1. AuGaO2 in P4mm: LDA (remark: doubtful) density of states within about 0.2 eV of the Fermi level 0.340 states/eV per atom